Calculated properties

compound	system	theory	mean Ga–O=C bond length [Å]	⟨r(Ga–OH2)⟩ [Å]	no. of H-bonds donated to outer H₂O	number of HOH···solute hydrogen bonds from the outer waters
[Ga(C5H7O2)2(H2O)2]+ (solvent: water)	octahedral, singlet, ligand bound by 4 carbonyl O; ligand, in any protonation state: acetylacetonate	B3LYP-D4/C-PCM with 12 explicit outer waters	1.977	1.994	4	5